Simulation summary

We ran PET-MAD-S 1.6 (machine-learned potential) on Ga2SeTe2 [Imm2, No. 44] (at 2 GPa) and found that its V/N is 28.1 Å3/atom.
We ran r2SCAN-L on Zr2Si2TeSe [P4mm] and found that its density of electronic states g(E) within roughly 0.2 eV on either side of the Fermi level is 0.149 states/eV per atom.
We ran HSE on TaZr2 [Cmmm] (on the lattice of TaNb2) and found that its density of electronic states g(E) within roughly 0.2 eV on either side of the Fermi level is 1.268 states/eV per atom.
We ran SCAN+rVV10 on GaHg2CsSe4 [I222, No. 23] and found that its ΔH_f is -0.65 eV per atom.
When BeMn3Se4 [Cm] is calculated with r²SCAN, the net spin moment is 0.00 μB per atom.
We ran r2SCAN+rVV10 on CuMn2InTe4 [I-42m] and found that its reciprocal of the direction-averaged inverse hole effective mass is 0.539 m_e and its largest single-site spin moment (m_max) is 4.408 μ_B.
When V3ZrC4 [Pmmm, No. 47] is calculated with HSE, the computed band-gap energy is 0.00 eV.
We ran HSE on Al2AgSc3 [P4/mmm, No. 123] (remark: doubtful) and found that its density of electronic states g(E) within roughly 0.2 eV on either side of the Fermi level is 0.478 states/eV per atom.